Simulation summary

Compound  System  Functional  Remark  Thermodynamic threshold (T = 0 K) [eV]
gas-phase ion-pair formation e⁻ + Cu(acac)(CO) → Cu(acac)⁻ + CO⁺ + e⁻  acac: acetylacetonato  ωB97M-V//ωB97X-D3(BJ)  not checked against measurements  15.32